Calculated properties

r2SCAN+rVV10 run on a-SiO2 slab with 4.1 surface OH per nm², reaction CH3O3S* + H2O → MeSO3H + OH* at a full inhibitor layer of methanesulfonic acid (bound by MeSO3H + OH* → CH3SO3* + H2O; 3.4 per nm²), 1.45 nm² supercell (remark: this method missed its lab check on layers' densities and losses; one patch of a glass that a learned potential made; the slab has a lower form) finished: activation barrier (from the adsorbed state) = 0.90 eV, transition-state energy (relative to the separated reactants) = 0.30 eV, reaction energy (from the separated reactants to the adsorbed products) = -0.33 eV, reaction energy (from the separated reactants to the separated products) = 0.47 eV, reaction energy (from the separated reactants to the separated products, with the surface annealed) = 0.24 eV, desorption energy of the gaseous product = 0.80 eV
optB88-vdW//r2SCAN+rVV10 run on amorphous MoO3, OH coverage 4.1 nm⁻² (native MoOx model), reaction O-H* + HfCp2Cl2 → O-Hf(C5H5)Cl2* + CpH (HfCp2Cl2 = dichlorobis(cyclopentadienyl)hafnium), 1.46 nm² supercell (remark: r2SCAN+rVV10 missed its lab check on barriers; from a constrained structure, not a true saddle; one patch of a glass that a learned potential made) finished: activation barrier (from the adsorbed state) = 0.99 eV, transition-state energy (relative to the separated reactants) = -0.18 eV
ωB97M-V//r2SCAN+rVV10 run on a-Si3N4 (NH2: 4.3 nm⁻², NH: 4.3 nm⁻²) after Mo(cht)(CO)3(g) → Mo(cht)(CO)2(ads) + CO(g), reaction Mo(cht)(CO)2* + H2 → Mo(cht)(CO)2(H2) (which leaves the surface), 1.16 nm² supercell (remark: not checked against measurements; a lower path may exist; its edge-sharing tetrahedra may be unusually reactive; one patch of a glass that a learned potential made; the slab has a lower form) finished: activation barrier (from the adsorbed state) = 0.98 eV, transition-state energy (relative to the separated reactants) = 0.89 eV
rev-vdW-DF2//r2SCAN+rVV10 run on a-HfO2 slab with 6.7 surface OH per nm², reaction RuCpEt(CO)2 → Ru(C5H5)(CO)2* + Et* (RuCpEt(CO)2 = dicarbonyl(cyclopentadienyl)(ethyl)ruthenium), 1.19 nm² supercell (remark: r2SCAN+rVV10 missed its lab check on barriers; a lower path may exist; a structure isn't fully relaxed; one patch of a glass that a learned potential made; the saddle may be that of another motion) finished: activation barrier (from the adsorbed state) = 2.45 eV, transition-state energy (relative to the separated reactants) = 1.59 eV